DFT results

We ran GGA-PBE on the neutral Sc self-interstitial in Sc2InGaO6 [R3, No. 146] (40-site supercell) and found that its largest host-atom relaxation distance is 0.629 Å.
When the ZrNbN2 (11-20) surface [P-6m2, No. 187] (t_film = 9.2 Å) is calculated with r2SCAN+rVV10, the workfunction is 4.01 eV.
We ran GGA-PBE on the FeTeS (100) surface [Pmn21, No. 31] (t_film = 5.4 Å) (remark: doubtful: it includes the strain energy of another functional's geometry) and found that its surface energy γ is 0.98 J/m².
When the anticotunnite Cs2Se (001) surface (t_film = 10.7 Å) is calculated with HSE06@PBE, the E_vac − E_VBM is 3.38 eV.
We ran r²SCAN on Zn incorporated on the Ag sublattice (site 3 of 3) in dyscrasite (Ag3Sb) [Pmm2, No. 25] (x_Zn = 8.33%) and found that its density of states N(E) averaged over approximately E_F ± 0.4 eV is 0.296 states/eV per atom.
When Mn incorporated on the Mo sublattice in TaMo [Cmmm, No. 65] (x_Mn = 6.25%) is calculated with GGA-PBE, the lattice parameter a is 3.219 Å, the lattice parameter b is 4.658 Å, the unit cell dimension c is 4.459 Å, the average bond length at the dopant site (8 nearest neighbors) is 2.760 Å and the volumetric strain based on volume per atom is -0.825 %.
When a sheet of BN [Fmm2, No. 42] (1 monolayer) is calculated with HSE06@PBE, the computed E_g is 5.65 eV. When BN (hexagonal, P63/mmc) is measured, the band gap is 5.9 eV (monolayer, 298 K, approximate value).
We ran GGA-PBE on the (111) surface of Ca2Si [Fm-3m] (4.1 Å film) (remark: doubtful: it includes the strain energy of another functional's geometry) and found that its surface energy γ is 0.49 J/m².